{"formula": "Ti4Al2CN", "sg": "P-3m1", "xc": "optB88-vdW", "density of states within about 0.4 eV of the Fermi level [states/eV per atom]": 0.429}
{"formula": "Ta₄HfC₅", "sg": "C2/m, #12", "xc": "PBE", "density of states within about 0.4 eV of the Fermi level [states/eV per atom]": 0.278}
{"formula": "MnFe₂", "sg": "P3̄m1, #164", "xc": "BLYP", "remark": "not the ground state", "density of states within about 0.4 eV of the Fermi level [states/eV per atom]": 1.480, "spin polarisation near the Fermi level [%]": -6.21, "largest spin moment on one atom [μB]": 0.840}
{"formula": "GeCSi₁₀", "sg": "Cm, #8", "xc": "PW91", "density of states within about 0.4 eV of the Fermi level [states/eV per atom]": 0.070}
{"formula": "Ni₅Pt₂Fe", "sg": "P4/mmm, #123", "case": "point defect Pd(Ni) (next to 8 Ni and 4 Pt), 20% Pd-doped", "xc": "PBEsol", "density of states within about 0.4 eV of the Fermi level [states/eV per atom]": 1.217, "spin polarisation near the Fermi level [%]": -34.75, "net spin moment of the cell [μB]": 6.303, "largest spin moment on one atom [μB]": 2.918}
{"formula": "ordered Hf₀.₅Ti₀.₅Se₂", "sg": "P3̄m1, #164", "xc": "r2SCAN+D3(BJ)", "remark": "doubtful: the average over energy may be far from the value at the Fermi level itself, and can even change the other way", "density of states within about 0.4 eV of the Fermi level [states/eV per atom]": 0.153}
{"formula": "PtCo₄Ru₂Ge₂Si₂", "sg": "P3m1, #156", "xc": "PBEsol", "density of states within about 0.4 eV of the Fermi level [states/eV per atom]": 0.952, "spin polarisation near the Fermi level [%]": -5.51, "largest spin moment on one atom [μB]": 1.130}
{"formula": "TiGeSi", "sg": "F222, #22", "xc": "PBE", "density of states within about 0.4 eV of the Fermi level [states/eV per atom]": 0.375}